SevenNet-l3i5 (machine-learned potential) run on AgCu7 (R-3m) (remark: without LO-TO splitting) finished: highest-frequency Γ mode without LO–TO splitting = 269 cm-1